{"compound": "BiPt₅La₄", "space_group": "Pmmm, no. 47", "system": "no spin", "method": "PBE", "volume [Å³ per atom]": 24.7}
{"compound": "K2PtC2", "space_group": "P-3m1", "method": "r2SCAN+rVV10", "net moment [μB per atom]": 0.00}
{"compound": "TaTeSe", "space_group": "P6₃mc, no. 186", "method": "optB86b-vdW", "energy of formation [eV per atom]": -0.56}
{"compound": "RuMnP", "space_group": "P4/nmm, no. 129", "method": "r2SCAN", "calculated band gap [eV]": 0.00}
{"compound": "ScTlCs₂F₆", "space_group": "I4/m, no. 87", "method": "HSE06", "calculated band gap [eV]": 6.36}
{"compound": "SnZn₂CdTe₄", "space_group": "R3m, no. 160", "method": "r2SCAN+rVV10", "density [g/cm³]": 5.87, "energy above competing phases [meV/atom]": 25, "cohesive energy [eV/atom]": 2.71}
{"compound": "Fe₂KS₄", "space_group": "I4/m, no. 87", "method": "r2SCAN", "energy of formation [eV per atom]": -0.72}
{"compound": "Cs2Au3Se2Cl", "space_group": "R-3m", "method": "PBE", "calculated least direct gap [eV]": 1.82}
{"compound": "Ti2Mn4Pd3", "space_group": "P4/nmm", "method": "r2SCAN", "largest atomic moment [μB]": 3.98, "magnetisation [T]": 0.00, "size of the spin polarisation at Fermi level [%]": 0.0, "lead of parallel spins over the best other order [meV per magnetic atom]": -257}
{"compound": "FeMoB", "space_group": "Pnma, no. 62", "system": "no spin", "method": "r2SCAN", "density [g/cm³]": 8.87, "cohesive energy [eV/atom]": 5.69, "states at Fermi level [per eV per atom]": 1.04}
{"compound": "Ho2Ir7", "space_group": "R-3m", "method": "PBE", "volume [Å³ per atom]": 17.6}
{"compound": "Rh₃Te₄", "space_group": "C2/m, no. 12", "method": "PBE", "density [g/cm³]": 8.63, "energy above competing phases [meV/atom]": -9, "cohesive energy [eV/atom]": 4.20, "states at Fermi level [per eV per atom]": 0.56}
{"compound": "Al₄Cr₂Sc", "space_group": "I4/mmm, no. 139", "system": "no spin", "method": "r2SCAN", "volume [Å³ per atom]": 14.9}
{"compound": "MnAs₂O₇", "space_group": "C2, no. 5", "method": "r2SCAN+U", "calculated least direct gap [eV]": 1.84}
{"compound": "wurtzite MgTe", "space_group": "P63mc", "system": "start: r²SCAN", "method": "G0W0 from r2SCAN", "least direct gap by G0W0 from r2SCAN [eV]": 4.14, "excess of the least direct gap over the band gap by G0W0 from r2SCAN [eV]": 0.00, "experimental value": "band gap 3.49 eV (β, wurtzite, direct)"}
{"compound": "scrutinyite (PbO₂)", "method": "r2SCAN", "shear modulus [GPa]": 46, "Young's modulus [GPa]": 123}
{"compound": "CrLi₃I₄Br₂", "space_group": "C2, no. 5", "method": "r2SCAN+rVV10", "energy of formation [eV per atom]": -1.16}
{"compound": "NiAs-type LaI", "method": "the RPA on formation and cohesion (on PBEsol's orbitals)", "formation energy by the RPA [eV per atom]": -1.20}
{"compound": "CrHfF6", "space_group": "I4/mmm", "method": "r2SCAN+U", "density [g/cm³]": 4.14, "energy above competing phases [meV/atom]": 34}
{"compound": "K₂S₃", "space_group": "Cmc2₁, no. 36", "method": "HSE06", "calculated band gap [eV]": 2.36}
{"compound": "V5Re2B8", "space_group": "Immm", "method": "PBE", "density [g/cm³]": 8.71, "energy above competing phases [meV/atom]": 13, "cohesive energy [eV/atom]": 6.87, "states at Fermi level [per eV per atom]": 0.42}
{"compound": "Co2PtO6", "space_group": "P-31m", "system": "double counting: following, kelvin: 600", "method": "PBEsol+DMFT at 600 K", "magnetic ions' share of the states at the poorer edge of that gap [%]": 0.0}
{"compound": "SiO₅S", "space_group": "I2₁2₁2₁, no. 24", "method": "HSE06", "net moment [μB per atom]": 0.00}
{"compound": "InTlO₂", "space_group": "R3̄m, no. 166", "method": "r2SCAN", "net moment [μB per atom]": 0.00}